Simulation summary

| Compound | Symmetry | Functional | net magnetic moment μ [Bohr magnetons per atom] |
|---|---|---|---|
| orthorhombic AlPt2Sr2 | Immm | GGA-PBEsol | 0.0 |